compound  space group  case  theory  remark  work function [eV]  measured
TaB2  I41/amd  (100) surface, 6.4 Å film  GGA-PBEsol  -  5.2  TaB2 (P6/mmm): work function 4.06 eV (extrapolated to 0 K from linear high-temperature dependence)
hexagonal MoRu4Co  #187  (11-20) surface plane, 6.7 Å film  r²SCAN  -  4.3  -
hexagonal IrGa2  #189  (10-10) surface plane, 18.4 Å film  GAM  -  4.5  -
tetragonal WCu4Al3  #123  (110) surface plane, 9.7 Å film  r2SCAN+SOC  -  4.5  -
PtBi2Se  R-3m  (11-20) surface, 4.0 Å film  r²SCAN  doubtful  4.3  -
hexagonal LaNiGe  #194  (11-20) surface plane, 8.2 Å film  HSE  -  3.7  -
LaPtPdIn  -  (10-10) slab, about 8 Å thick, with Ce for the outermost La  GGA-PBEsol  -  3.7  -
monoclinic Hf4NbC2N3  #8  (010) surface plane, 4.5 Å film  HSE12s  -  2.5  -
orthorhombic YScIr  #62  (010) surface plane, 12.7 Å film  GGA-PBEsol  -  3.3  -
Mg2Sc3Pd4  -  (0001) slab, about 9 Å thick (on the ordered crystal's own axes), with Y for the outermost Sc  SOGGA  -  2.5  -
tetragonal La2Ni2Ga  #127  (100) surface plane, 10.8 Å film  r2SCAN+rVV10  -  2.6  -
monoclinic MnPt2Cu6  #12  (100) surface plane, 10.5 Å film  HSE  not the ground state  4.1  -
rhombohedral LaYBi2  #166  (11-20) surface plane, 11.3 Å film  GGA-PBEsol  -  3.7  -
Ca2Zn2SiGe  P-6m2  (11-20) surface, 6.3 Å film  HSE  -  4.1  -
tetragonal IrPdZnSn  #119  (100) surface plane, 12.4 Å film  GGA-PBEsol  -  4.7  -
tetragonal PdNiCu4  #123  (110) surface plane, 9.4 Å film  HSE  -  4.7  -
rhombohedral LaPt4CuGa2  #166  (11-20) surface plane, 8.5 Å film  GGA-PBEsol  -  4.5  -
Hf2CuGe  -  (010) slab, about 8 Å thick (on the ordered crystal's own axes), with Ni for the outermost Cu  r²SCAN  -  3.9  -
Ti2IrRh  Cmcm  (001) surface, 6.4 Å film  HSE  -  4.4  -
RhPt2Bi4  C2/m  (001) surface, 12.1 Å film  r2SCAN+D3(BJ)-ATM  -  4.3  -
Ta4Rh  I4/m  (110) surface, 15.1 Å film  HSE12+SOC  -  4.1  -
β-SbO2  -  (001) surface plane, 3.9 Å film  GAM  -  6.1  -
HfCu2In  -  (110) film, about 9 Å thick, with Ni for the outermost Cu  GGA-PBEsol  -  4.2  -
tetragonal LaIr4Ge6  #121  (001) surface plane, 8.9 Å film  HSE  -  4.7  -
rhombohedral SrMgPd2  #166  (10-10) surface plane, 7.8 Å film  r²SCAN  -  3.1  -
tetragonal Ti5Se4  #87  (110) surface plane, 13.6 Å film  r2SCAN+SOC  -  3.6  -
tetragonal ScTi4Rh5  #123  (101) surface plane, 11.7 Å film  r²SCAN  -  3.7  -
Ti2Al  P63/mmc  (10-10) surface, 3.9 Å film  HSE  -  4.0  -
orthorhombic TiPt2  #71  (010) surface plane, 9.4 Å film  r2SCAN+SOC  -  4.5  -
orthorhombic Mn3B4  #71  (100) surface plane, 7.3 Å film  HSE  doubtful  4.3  -
tetragonal MgSc3In2  #123  (110) surface plane, 10.0 Å film  DFT-LDA  -  4.2  -
trigonal Hf3ZrBi2As2  #156  (11-20) surface plane, 9.8 Å film  HSE  -  4.0  -